| Crystal | Symmetry | Method | Result |
|---|---|---|---|
| NbNaCs₂F₆ | Fm3̄m, cubic | r2SCAN | Vzz(Cs) 1.77 ×10²¹ V/m²; quadrupole asymmetry parameter for cesium 0.00; Cs quadrupolar coupling magnitude 0.147 MHz; highest Cs NQR frequency 0.031 MHz; Vzz(Na) -0.24 ×10²¹ V/m²; quadrupole asymmetry parameter for sodium 0.00 |
| CoSmC₂ | Amm2, orthorhombic | r2SCAN | Vzz(Co) 8.89 ×10²¹ V/m²; quadrupole asymmetry parameter for cobalt 0.28; Co quadrupolar coupling magnitude 90.2 MHz; highest Co NQR frequency 19.2 MHz; Vzz(C) -2.94 ×10²¹ V/m²; quadrupole asymmetry parameter for carbon 0.93 |
| Sr3YMg4 | P4/mmm | r2SCAN | Vzz(Y) 4.96 ×10²¹ V/m²; quadrupole asymmetry parameter for yttrium 0.00 |
| AuCuF₅ | C2/c, monoclinic | r²SCAN+U+rVV10 | Vzz(Cu) -20.0 ×10²¹ V/m²; quadrupole asymmetry parameter for copper 0.32; Cu quadrupolar coupling magnitude 106 MHz; highest Cu NQR frequency 54.0 MHz |
| Cu2RhO2(SeO4) | C2/c | r²SCAN+U | Vzz(Se) -10.4 ×10²¹ V/m²; quadrupole asymmetry parameter for selenium 0.63 |
| WO2F | C2/c | r²SCAN+U | Vzz(W) 55.8 ×10²¹ V/m²; quadrupole asymmetry parameter for tungsten 0.67; Vzz(O) -2.91 ×10²¹ V/m²; quadrupole asymmetry parameter for oxygen 0.46; O quadrupolar coupling magnitude 1.80 MHz; highest O NQR frequency 0.521 MHz |
| K₃Rb₂CsCl₆ | C2/m, monoclinic | r²SCAN+rVV10 | Vzz(Cs) -3.77 ×10²¹ V/m²; quadrupole asymmetry parameter for cesium 0.67; Cs quadrupolar coupling magnitude 0.313 MHz; highest Cs NQR frequency 0.064 MHz; Vzz(Rb) -1.77 ×10²¹ V/m²; quadrupole asymmetry parameter for rubidium 0.29 |
| PtGeS₄ | C2/m, monoclinic | r²SCAN+rVV10 | Vzz(Ge) -3.15 ×10²¹ V/m²; quadrupole asymmetry parameter for germanium 0.67; Ge quadrupolar coupling magnitude 14.9 MHz; highest Ge NQR frequency 2.39 MHz |
| SnSrSb₂ | I4/mcm, tetragonal | r²SCAN+rVV10 | Vzz(Sb) -36.3 ×10²¹ V/m²; quadrupole asymmetry parameter for antimony 0.32; Sb quadrupolar coupling magnitude 477 MHz; highest Sb NQR frequency 140 MHz |
| W₃VCs₂O₁₂ | R3̄m, rhombohedral | r²SCAN+U | Vzz(Cs) 0.83 ×10²¹ V/m²; quadrupole asymmetry parameter for cesium 0.18; Cs quadrupolar coupling magnitude 0.069 MHz; highest Cs NQR frequency 0.015 MHz; Vzz(V) 8.84 ×10²¹ V/m²; quadrupole asymmetry parameter for vanadium 0.16 |
| TaAcSr₂O₆ | P2₁/c, monoclinic | r2SCAN | Vzz(Ta) 6.59 ×10²¹ V/m²; quadrupole asymmetry parameter for tantalum 0.92; Ta quadrupolar coupling magnitude 505 MHz; highest Ta NQR frequency 98.3 MHz |
| SrInBF₆ | P1, triclinic | r²SCAN+rVV10 | Vzz(Sr) -6.56 ×10²¹ V/m²; quadrupole asymmetry parameter for strontium 0.87; Sr quadrupolar coupling magnitude 48.4 MHz; highest Sr NQR frequency 7.55 MHz; Vzz(In) -19.8 ×10²¹ V/m²; quadrupole asymmetry parameter for indium 0.51 |
| AuAg₂F₆ | C2/c, monoclinic | r2SCAN | Vzz(Ag) 7.76 ×10²¹ V/m²; quadrupole asymmetry parameter for silver 0.41 |
| CuAl2Se3I | Cm | r²SCAN+rVV10 | Vzz(Cu) 2.33 ×10²¹ V/m²; quadrupole asymmetry parameter for copper 0.58; Cu quadrupolar coupling magnitude 12.4 MHz; highest Cu NQR frequency 6.53 MHz; Vzz(I) 41.9 ×10²¹ V/m²; quadrupole asymmetry parameter for iodine 0.88 |
| Ga₆FeLa₂ | Fm3̄m, cubic | r2SCAN | Vzz(La) 0.00 ×10²¹ V/m²; Vzz(Fe) 0.00 ×10²¹ V/m²; Vzz(Ga) -0.12 ×10²¹ V/m²; quadrupole asymmetry parameter for gallium 0.00; Ga quadrupolar coupling magnitude 0.493 MHz; highest Ga NQR frequency 0.246 MHz |
| Rh₅Nb₂Zr | Pbam, orthorhombic | r2SCAN | Vzz(Zr) -3.45 ×10²¹ V/m²; quadrupole asymmetry parameter for zirconium 0.83; Zr quadrupolar coupling magnitude 14.7 MHz; highest Zr NQR frequency 3.99 MHz; Vzz(Nb) -2.33 ×10²¹ V/m²; quadrupole asymmetry parameter for niobium 0.40 |
| Sr3Mn2RhO9 | P-3m1 | r²SCAN+U | Vzz(Mn) -0.05 ×10²¹ V/m²; quadrupole asymmetry parameter for manganese 0.00; Mn quadrupolar coupling magnitude 0.373 MHz; highest Mn NQR frequency 0.112 MHz; Vzz(Rh) 0.94 ×10²¹ V/m²; quadrupole asymmetry parameter for rhodium 0.00 |
| Fe₈Ta₃Hf | R3m, rhombohedral | r2SCAN | Vzz(Hf) 0.78 ×10²¹ V/m²; quadrupole asymmetry parameter for hafnium 0.00; Hf quadrupolar coupling magnitude 63.2 MHz; highest Hf NQR frequency 13.6 MHz |
| SRO (SrRuO₃) | C2/m, monoclinic | r2SCAN | Vzz(Sr) 6.43 ×10²¹ V/m²; quadrupole asymmetry parameter for strontium 0.69; Sr quadrupolar coupling magnitude 47.4 MHz; highest Sr NQR frequency 7.59 MHz; Vzz(Ru) 8.57 ×10²¹ V/m²; quadrupole asymmetry parameter for ruthenium 0.37 |
| HfTi2C3 | P-3m1 | r2SCAN | Vzz(Hf) 1.93 ×10²¹ V/m²; quadrupole asymmetry parameter for hafnium 0.00; Hf quadrupolar coupling magnitude 157 MHz; highest Hf NQR frequency 33.7 MHz; Vzz(Ti) -0.17 ×10²¹ V/m²; quadrupole asymmetry parameter for titanium 0.00 |
| NiSr₂ | C2/m, monoclinic | r²SCAN+rVV10 | Vzz(Ni) -1.62 ×10²¹ V/m²; quadrupole asymmetry parameter for nickel 0.42; Ni quadrupolar coupling magnitude 6.36 MHz; highest Ni NQR frequency 3.27 MHz |
| Cu₁₀YSr | Pmmm, orthorhombic | r2SCAN | Vzz(Sr) 6.96 ×10²¹ V/m²; quadrupole asymmetry parameter for strontium 0.11; Sr quadrupolar coupling magnitude 51.3 MHz; highest Sr NQR frequency 8.54 MHz; Vzz(Y) 6.78 ×10²¹ V/m²; quadrupole asymmetry parameter for yttrium 0.24 |
| C₈H₁₆CuF₆N₄O₄V | P2/c, monoclinic | r²SCAN+rVV10 | Vzz(Cu) -11.9 ×10²¹ V/m²; quadrupole asymmetry parameter for copper 0.01; Cu quadrupolar coupling magnitude 63.5 MHz; highest Cu NQR frequency 31.7 MHz; Vzz(V) 11.1 ×10²¹ V/m²; quadrupole asymmetry parameter for vanadium 0.04 |
| Sc3Pd2Zn9 | Immm | r2SCAN | Vzz(Pd) 3.49 ×10²¹ V/m²; quadrupole asymmetry parameter for palladium 1; Pd quadrupolar coupling magnitude 55.7 MHz; highest Pd NQR frequency 14.7 MHz |
| Rh₃Pr₂Si | R3̄m, rhombohedral | r2SCAN | Vzz(Rh) 8.91 ×10²¹ V/m²; quadrupole asymmetry parameter for rhodium 0.69; Vzz(Si) -1.54 ×10²¹ V/m²; quadrupole asymmetry parameter for silicon 0.00 |
| CoHf₂B₂ | Cmmm, orthorhombic | r2SCAN | Vzz(Hf) -5.11 ×10²¹ V/m²; quadrupole asymmetry parameter for hafnium 0.37; Hf quadrupolar coupling magnitude 416 MHz; highest Hf NQR frequency 87.9 MHz; Vzz(Co) -0.62 ×10²¹ V/m²; quadrupole asymmetry parameter for cobalt 0.58 |
| UPa₂Cs₂Se₆ | C2/m, monoclinic | r²SCAN+rVV10 | Vzz(Cs) -10.8 ×10²¹ V/m²; quadrupole asymmetry parameter for cesium 0.01; Cs quadrupolar coupling magnitude 0.894 MHz; highest Cs NQR frequency 0.192 MHz |
| Ag₅Br₄F₂ | C2/m, monoclinic | r²SCAN+rVV10 | Vzz(F) -8.82 ×10²¹ V/m²; quadrupole asymmetry parameter for fluorine 0.52 |
| ordered W₀.₅Mo₀.₅Se₂ | P6̄m2, hexagonal | r²SCAN+rVV10 | Vzz(W) -17.5 ×10²¹ V/m²; quadrupole asymmetry parameter for tungsten 0.00; Vzz(Mo) -6.92 ×10²¹ V/m²; quadrupole asymmetry parameter for molybdenum 0.00; Mo quadrupolar coupling magnitude 3.68 MHz; highest Mo NQR frequency 1.11 MHz |
| ZnZr₂N | Cmcm, orthorhombic | r2SCAN | Vzz(Zn) 4.89 ×10²¹ V/m²; quadrupole asymmetry parameter for zinc 0.24; Zn quadrupolar coupling magnitude 14.4 MHz; highest Zn NQR frequency 4.28 MHz; Vzz(N) -1.59 ×10²¹ V/m²; quadrupole asymmetry parameter for nitrogen 0.11 |
| IrSr₂Ge | Amm2, orthorhombic | r2SCAN | Vzz(Ge) 6.09 ×10²¹ V/m²; quadrupole asymmetry parameter for germanium 0.62; Ge quadrupolar coupling magnitude 28.9 MHz; highest Ge NQR frequency 4.66 MHz |
| Na5SrBr7 | Cmcm | r²SCAN+rVV10 | Vzz(Sr) 3.82 ×10²¹ V/m²; quadrupole asymmetry parameter for strontium 0.80; Sr quadrupolar coupling magnitude 28.2 MHz; highest Sr NQR frequency 4.44 MHz |